{"formula": "InAs", "sg": "F-43m, #216", "case": "under equibiaxial tensile strain in the (111) plane, relaxed along the normal", "xc": "r2SCAN", "d(In–As) of the most stretched bond at biaxial strain ε = 0% [angstrom]": 2.646, "d(In–As) of the most stretched bond at biaxial strain ε = 0.8% [angstrom]": 2.658, "d(In–As) of the most stretched bond at biaxial strain ε = 2% [angstrom]": 2.679, "d(In–As) of the most stretched bond at biaxial strain ε = 4% [angstrom]": 2.715, "d(In–As) of the most stretched bond at biaxial strain ε = 6% [angstrom]": 2.752, "d(In–As) of the most stretched bond at biaxial strain ε = 8% [angstrom]": 2.792}